DFT results

The 9 O atoms (those within 4 Å of the defect) at an O vacancy (charge 0; the missing O was bonded to 3 In and 1 Zn; nearest metals In at 2.1 Å, Zn at 2.1 Å, In at 2.1 Å, In at 2.4 Å and In at 3.8 Å) in amorphous In-Zn oxide (In:Zn = 5:1) was studied in r²SCAN (remark: not checked against measurements; a learned potential made the glass; it may ionize in a larger cell), where its average initial-state O 1s core-level binding energy shift relative to the same atoms in the defect-free structure equals 0.22 eV. diffusion of the interstitial O along the coincidence interface of Al-terminated θ-CuAl2(001) with two sheets of graphene (matched at 3:20 surface cells, rotated by 15°, graphene strained by 3.5% and -0.4%) was studied in rev-vdW-DF2 (remark: the same calculation in r2SCAN missed its lab check; an idealized interface), where its migration energy barrier in the [010] direction equals 1.57 eV, its migration energy barrier in the [$\bar{1}$00] direction equals 1.57 eV, its lowest activation energy for migration along the boundary minus that in the bulk equals 0.49 eV and its migration barrier in the easiest direction minus the bulk's, plus the segregation energy equals 0.07 eV. An O atom (bonded to 2 Ga and 1 Zn; 2.83 Å from the defect) at an O vacancy holding two H (charge +2; as one H on metal and a hydroxyl; the missing O was bonded to 1 Ga and 3 Zn; nearest metals Zn at 1.8 Å, Zn at 1.9 Å, Ga at 2.2 Å, Zn at 2.9 Å and Ga at 3.3 Å) in In-Ga-Zn oxide (amorphous, 1:3:2 metal atomic ratio) was studied in HSE06 on r2SCAN geometries (remark: such values missed their lab check; a learned potential made the glass), where its NQCC C_Q for ¹⁷O equals 5.88 MHz. Within PBEsol on HSE06 geometries, Li$_\text{i}$-In$_\text{Hf}$ in m-hafnium dioxide (charge -1, spin 1/2, about C1 symmetry, nucleus: O with 4 Hf at 2.14 to 2.24 Å, 3.84 Å from the atom with the most spin) (remark: this charge is never the stable one) is found to have a ¹⁷O isotropic hyperfine coupling constant of -0.72 MHz, an anisotropic ¹⁷O hyperfine coupling constant b (A∥ = a + 2b) of -3.18 MHz, a nuclear quadrupole coupling constant of ¹⁷O of -0.66 MHz and a Voronoi spin population of the atom of 0.039 electrons. Co on La's site in hexagonal La2O3 (P-3m1) (charge +3, spin 5/2, about Cs symmetry, nucleus: Co with 4 O at 1.79 to 1.83 Å, part of the defect and with the most spin) was studied in DD-PBE0 on HSE06 geometries (remark: not checked against measurements; a lower, rearranged state exists), where its cobalt-59 electric quadrupole coupling constant eQV_zz/h equals 61.4 MHz. A Si atom (bonded to 3 O at 1.65 to 1.72 Å; 1.5 Å from the defect's centre; 5.5 Å into the amorphous SiO2 from the interface) at an O vacancy (charge 0; 4.6 Å into the amorphous SiO2 from the interface) in a stack of SiO$_2$/4H-SiC(1$\bar{1}$00) interface was studied in HSE (remark: one small model of the interface), where its IAO atomic charge of silicon in the electronic ground state equals 1.39 e. Within r²SCAN, a Zn atom (neighbours O at 1.91, 1.94, 2.02 and 2.12 Å; nearest metal Ga at 2.81 Å; 6.9 Å from the defect) at an O vacancy holding one H (charge 0; as H on metal; the missing O was bonded to 1 Ga and 2 Zn; nearest metals Ga at 1.7 Å, Zn at 2.8 Å, Zn at 2.8 Å, In at 3.0 Å and In at 3.6 Å) in reduced-density amorphous InGaZnO$_4$ (ρ = 4.75 g cm⁻³) (remark: not checked against measurements; a learned potential made the glass; the isotropic part lacks core polarization; this form is never the stable one in HSE06) is found to have a ⁶⁷Zn isotropic hf coupling of 18.7 MHz, a smallest-magnitude principal component of the zinc-67 hyperfine interaction of 17.1 MHz, an intermediate-magnitude ⁶⁷Zn A-tensor principal component of 18.1 MHz and a principal ⁶⁷Zn HFCC (largest in magnitude) of 20.8 MHz. Within optB88-vdW//rev-vdW-DF2, the reaction Al(Me-amd)(C2H5)* → Al(C2H5)* + Me-amd* on Al/Cu-terminated η2-CuAl(001) (axes b < c < a) (Me-amd: N,N'-dimethylacetamidinate) (remark: the same calculation in rev-vdW-DF2 missed its lab check) is found to have a transition-state energy relative to the adsorbed reactant of 1.06 eV. A freestanding 2.91-nm-thick (110)-oriented thin film of osmium monosilicide (Pm$\bar{3}$m) (at 300 K, for charge transport in the [1$\bar{1}$0] direction in a slab of 14 atomic planes) was studied in PBEsol + non-self-consistent spin-orbit coupling on rescaled r2SCAN geometries (remark: not checked against measurements), where its ballistic conductance per unit width equals 11.1 G₀/nm, its ballistic conductance per unit cross-sectional area equals 0.295 ×10¹⁵ S/m², its ballistic conductance per area normalized to the bulk value equals 0.862 and its CRTA conductivity divided by the bulk value at identical τ equals 0.468. Tc incorporated on the Ga sublattice in gallium mononitride (charge +2, spin 1, about C3v symmetry, nucleus: Ga with 4 N at 1.93 to 2.03 Å, 3.26 Å from the atom with the most spin, mean of 3 alike) was studied in r2SCAN on HSE06 geometries, where its ⁶⁹Ga quadrupole coupling constant equals 26.2 MHz and its Voronoi spin population of the atom equals 0.013 electrons. H interstitial in amorphous In-W-O (In:W = 14:1) (mean over samples) was studied in HSE (remark: a learned potential made the glass; the activation energy is too high, to judge by measurements on In-Ga-Zn oxides), where its long-range migration barrier from the lowest-energy site, charge state +1 equals 1.32 eV. Within r²SCAN, a Ga atom (with a share of the trapped electrons; neighbours O at 1.83, 1.92 and 1.94 Å; nearest metal Zn at 2.35 Å; 3.32 Å from the defect) at interstitial H (charge -1; as a hydroxyl; nearest metals Zn at 2.5 Å, Ga at 2.6 Å, Ga at 2.6 Å, Zn at 2.7 Å and Zn at 2.9 Å) in a-GaZnO (Ga:Zn = 1:1) (remark: not checked against measurements; a learned potential made the glass; metals trap two of the electrons; without the cell's charged background, about 0.2 eV higher per unit of positive charge; with the core hole its sign may differ) is found to have an initial-state chemical shift of the Ga 1s binding energy from its mean in the defect-free film of -0.44 eV and an initial-state contribution to the Ga 1s binding energy shift, referenced to the same atom with no defect present of 0.01 eV. an O vacancy near the interface of a SiO$_2$ layer on the polar faces of Al$_{0.25}$Ga$_{0.75}$N (a-SiO$_2$, 4.4 Å from interface 1 on metal-polar Al$_{0.25}$Ga$_{0.75}$N(0001), site with 2 Si neighbours) was studied in HSE (remark: one site in one model; includes a wider rearrangement of the stack; not converged with the cell's size; this method missed its lab check; includes rebonding), where its E$_T$,vert(+1→+2) − E$_V$(Al$_{0.25}$Ga$_{0.75}$N) equals 0.26 eV, its Franck-Condon relaxation energy in charge state +2 after the vertical transition from +1 equals 2.21 eV and its mass-weighted distortion ΔQ (+2/+1) equals 3.6 amu^½ Å. the reaction of adsorbed H$_2$O with adsorbed F to give adsorbed HF and adsorbed OH on Ir(211) pre-covered with 12.8 F atoms per nm² (surface cell area 1.09 nm²) was studied in r2SCAN+rVV10//rev-vdW-DF2 (remark: the same calculation in rev-vdW-DF2 missed its lab check on clean surfaces' barriers; the layer rearranges into a higher form than its reference, and a lower one may exist; it binds differently on the clean surface; the clean surface's value is doubtful), where its ΔΔE_TS (covered − clean, each vs. gas phase) equals 0.76 eV. Within HSE06 on r2SCAN geometries, a recoiling Te atom in Sb2Te3 (tetradymite structure, bonded to 6 Sb, 140-atom cell at 0 K, at r2SCAN+rVV10's lattice, kicked about 3° off [10-10], 36° from pointing at a bonded neighbour, on a line that passes 1.9 Å from the Sb atom 2.6 Å ahead, one trajectory after a recoil of 10.9 eV) (remark: not checked against measurements) is found to have a trajectory maximum of E$_{pot}$ − E$_{pot}$(perfect crystal) of 8.01 eV. Within r2SCAN molecular dynamics, one impact of a neutral 50 eV Ar atom on amorphous Si$_3$N$_4$ bearing fluorine and NH in a rearranged geometry (impact at θ$_i$ = 30°, aimed 0.63 Å off N lying 1.0 Å below the top and 1.27 Å off H lying 0.8 Å below the top, slab held at 0 K, depths counted downward from the highest host atom, negative above it) (remark: the slab is thin for this impact; one trajectory, not a mean; a learned potential made the glass) is found to have a projectile depth at 24.2 fs of -0.28 angstrom, a projectile depth at 28 fs of 0.00 angstrom, a projectile depth at 51.1 fs of 0.34 angstrom, a projectile depth at 89.9 fs of -0.16 angstrom, a projectile depth at 110.1 fs of -0.66 angstrom and a projectile depth at 146.5 fs of -1.74 angstrom. A Zr atom (bonded to 4 O, and to O of the surface) of intact adsorbed Zr(OiPr)4 on α-cristobalite SiO$_2$(101) surface with 4.9 single silanol groups per nm² (surface concentration Γ = 0.61 nm⁻²) was studied in PBEsol ΔSCF on r2SCAN+rVV10 geometries (remark: not checked against measurements; at best metastable, as a reacted form is lower; less sure for a transition metal in a compound), where its core-level Zr 3d5/2 binding-energy shift (relative to Zr bonded to 4 O in gaseous Zr(OiPr)4) equals -0.02 eV. V$_\text{Si}$-B$_\text{C}$ in 4H-silicon carbide (P6$_3$mc) (on the hexagonal site of Si and the quasi-cubic site of C, magnetic moment 1 μB at charge +2 and 0 μB at charge +1, metastable configuration at charge +1) was studied in HISS (remark: it has rearranged away from the named sites; a lower state was found; one charge is never the lowest (negative U); the same atoms are lower as another defect; such values missed their lab check), where its reorganisation energy λ for q = +2, starting at the q = +1 equilibrium geometry equals 0.41 eV, its Huang–Rhys factor for lattice relaxation after the charge-state change +1 → +2, evaluated in charge state +2 equals 6.2, its ħω_eff, charge state q = +2, along the +2/+1 configuration coordinate equals 59 meV, its reorganisation energy λ for q = +1, starting at the q = +2 equilibrium geometry equals 0.47 eV, its Huang–Rhys factor for lattice relaxation after the charge-state change +2 → +1, evaluated in charge state +1 equals 6.9 and its ħω_eff, charge state q = +1, along the +2/+1 configuration coordinate equals 61 meV. the reactant complex of the gas-phase protolysis Ni(tmeda)Cl2 + CH3CH(CH3)OH → Ni(CH3CH(CH3)O)(tmeda)Cl + HCl (triplet; tmeda: tetramethylethylenediamine) was studied in PW6B95-D3(BJ)//ωB97X-D3(BJ) (remark: not checked against measurements), where its relative enthalpy at 298 K (vs. separated reactants) equals -62.6 kJ mol⁻¹. Vacancy-assisted Na migration in Mo$_3$Al (Pm$\bar{3}$n) (Mo-site substitutional–vacancy pair, vacancy also on the Mo site) was studied in optB86b-vdW on r2SCAN geometries (remark: not checked against measurements), where its solute–vacancy binding energy (positive = attractive) equals 1.43 eV. F migration by the interstitial mechanism in ZrB2 (P6/mmm) (in the fastest direction, within the (001) plane, under 1 bar each of HF and H2, as if the solution stayed dilute and no compound formed) was studied in PBEsol + harmonic transition-state theory on rescaled r2SCAN geometries and vibrations (remark: not checked against measurements), where its log10 P (permeability in atoms/m/s, T = 100 °C) equals -75.9, its log10 P (permeability in atoms/m/s, T = 400 °C) equals -34.4 and its log10 P (permeability in atoms/m/s, T = 800 °C) equals -15.0. Ge_1 on clean GaAs(110) was studied in transition-state theory on r2SCAN+rVV10 (remark: this method missed its lab check on barriers), where its single-path hopping rate in the most favorable direction at 25 °C equals 11000 s⁻¹, its single-path hopping rate in the most favorable direction at 100 °C equals 500000 s⁻¹, its single-path hopping rate in the most favorable direction at 250 °C equals 3.9e+07 s⁻¹ and its single-path hopping rate in the most favorable direction at 400 °C equals 4.3e+08 s⁻¹. Within ωB97M-V//ωB97X-D3(BJ), the homogeneous gas-phase protolytic reaction between Ta(CH$_3$O)(CH$_3$)$_3$Cl and CH$_3$OH producing Ta(CH$_3$O)$_2$(CH$_3$)$_3$ and HCl (remark: this method missed its lab check on transition metals' reaction enthalpies) is found to have a ΔH$_{rxn}$ at 298 K of 4.3 kJ mol⁻¹, a Gibbs free energy of the products relative to the reactants at 100 °C and 1 bar of 9.9 kJ mol⁻¹, a Gibbs free energy of the products relative to the reactants at 200 °C and 1 bar of 12.0 kJ mol⁻¹, a Gibbs free energy of the products relative to the reactants at 300 °C and 1 bar of 14.1 kJ mol⁻¹ and a Gibbs free energy of the products relative to the reactants at 400 °C and 1 bar of 16.2 kJ mol⁻¹. Within rev-vdW-DF2, (CH3)3SiN(CH3)2 adsorbed on bare Cu(110) (associative (non-dissociative) adsorption at 0.93 nm⁻²) (remark: the same calculation in r2SCAN+rVV10 missed its lab check) is found to have an energy of adsorption, negative when adsorption is favorable of -1.01 eV.